Computed values

Q: What does r2SCAN+rVV10 give for Co replacing Ti (Co_Ti) in A15 Ti3Au (1 in 24)?
A: The substitutional energy is 0.6 eV.

Q: What does SOGGA give for W replacing Zr (W_Zr) in hexagonal Zr2NiZn3 (P6_3/mmc, #194) (1 in 12)?
A: The substitutional energy is 1.5 eV.

Q: What does PET-OMat-S (machine-learned potential) give for Ba replacing Sr (Ba_Sr) in monoclinic ordered Sr0.5Ca0.5N2 (C2, #5) (1 in 4)?
A: The substitutional energy is 0.3 eV.

Task: estimate the DFT-LDA result for Cd substituting for Al in Y3AlC3 (Pmma) (1 in 4) (remark: doubtful: it includes the strain energy of another functional's geometry).
Answer: substitutional energy 0.7 eV

Q: What does r²SCAN give for Br substituting for Te in Cs2PdSeTe (Cm) (1 in 7)?
A: The substitutional energy is -0.3 eV.

Q: What does r²SCAN give for Be substituting for Sn in RuSn2 (I4/mcm) (1 in 16)?
A: The substitutional energy is 1.2 eV.

Task: estimate the DFT-LDA result for Sb replacing Ge (Sb_Ge) in tetragonal Na2CdGeSe4 (I-4, #82) (1 in 4) (remark: doubtful: it includes the strain energy of another functional's geometry).
Answer: substitutional energy 1.3 eV

Q: What does GGA-PBEsol give for Li replacing Si (Li_Si) in zinc-blende Si0.5Ge0.5 (1 in 27) (remark: doubtful)?
A: The substitutional energy is 1.5 eV.

Task: estimate the PET-OMat-S (machine-learned potential) result for Al replacing Pt (Al_Pt) in tetragonal Ba2PtZn3Ga4 (P-4m2, #115) (1 in 4).
Answer: substitutional energy 0.8 eV

Q: What does r2SCAN+rVV10 give for In replacing Ga (In_Ga) (next to 2 Ga and 1 Zn) in monoclinic Y3Zn2Ga4 (C2/m, #12) (1 in 12)?
A: The substitutional energy is 0.5 eV.

Q: What does r²SCAN give for Fe replacing Ni (Fe_Ni) (next to 6 Co, 4 Cr and 2 Ni) in orthorhombic Cr2Co3Ni3 (Pmmm, #47) (1 in 12) (remark: doubtful: the cells may be in different spin or electronic states, so their differences needn't come from the stated change)?
A: The substitutional energy is 0.7 eV.

Task: estimate the PET-OMAD-S (machine-learned potential) result for Si substituting for P (site 1 of 4) in In2PAs (R3m) (1 in 12).
Answer: substitutional energy 1.3 eV

Task: estimate the DFT-LDA result for In replacing Tl (In_Tl) in tetragonal KTlTe2 (I4/mcm, #140) (1 in 8) (remark: doubtful: it includes the strain energy of another functional's geometry).
Answer: substitutional energy -0.7 eV

Task: estimate the r²SCAN result for Sc substituting for Mg in MgFeBi2O6 (R3) (1 in 4) (remark: doubtful: the cells may differ in a second way, such as a distortion that only some of them made, so their differences needn't come from the stated change).
Answer: substitutional energy -4.1 eV

Q: What does PET-MAD-S 1.6 (machine-learned potential) give for Pt replacing Al (Pt_Al) in hexagonal Ti3AlC2 (P6_3/mmc, #194) (1 in 8)?
A: The substitutional energy is -0.6 eV.

Q: What does PET-OMat-S+D3(BJ) (machine-learned potential) give for Tl replacing Rb (Tl_Rb) (site 2 of 2) in rhombohedral ordered Cs0.2Rb0.8I (R-3m, #166) (1 in 12)?
A: The substitutional energy is 1.8 eV.

Task: estimate the MACE-MPA-0 (machine-learned potential) result for S replacing O (S_O) (site 4 of 4) in rhombohedral MgTi2O4 (R3m, #160) (1 in 16).
Answer: substitutional energy 4.0 eV

Task: estimate the GGA-PBEsol result for Zr substituting for Ti (next to 8 Mn) in Ti4Mn3Fe (P4/mmm) (1 in 16).
Answer: substitutional energy 0.8 eV

Task: estimate the r2SCAN+SOC result for Bi replacing Pd (Bi_Pd) in CsCl-type PdIn (1 in 16).
Answer: substitutional energy 3.4 eV

Task: estimate the MACE-MPA-0 (machine-learned potential) result for B replacing C (B_C) (next to 3 Hf, 1 Nb and 2 V) in triclinic VHf2NbC4 (P-1, #2) (1 in 16).
Answer: substitutional energy 0.5 eV

Q: What does BEEF-vdW give for In substituting for Bi in YAuBi2 (P4/mmm) (1 in 16) (remark: doubtful: it includes the strain energy of another functional's geometry)?
A: The substitutional energy is 0.0 eV.

Q: What does r²SCAN give for Pd replacing Rh (Pd_Rh) in trigonal Y3IrRhPtZn3 (P3, #143) (1 in 6)?
A: The substitutional energy is -0.1 eV.

Q: What does r2SCAN+D3(BJ) give for Te replacing Br (Te_Br) (site 1 of 3) in orthorhombic ZrIBr2 (Amm2, #38) (1 in 16)?
A: The substitutional energy is 1.2 eV.

Task: estimate the HSE result for S replacing O (S_O) (2-fold site) in trigonal Ba5Cr5O14 (P-3m1, #164) (1 in 14) (remark: not the ground state).
Answer: substitutional energy 2.3 eV